Computed values

Task: estimate the RPBE against the same mixture relaxed again result for Ca3Ag5 (space group P-62m) (compare: mixture).
Answer: energy above the competing-phase mixture (RPBE) 16 meV per atom

Task: estimate the RPBE against the same mixture relaxed again result for C16 NiZr$_{2}$ (compare: mixture).
Answer: energy above the competing-phase mixture (RPBE) -13 meV per atom

Q: What does RPBE against the same mixture relaxed again give for C40 TaGe$_{2}$ (compare: mixture)?
A: The energy above the competing-phase mixture (RPBE) is -1 meV per atom.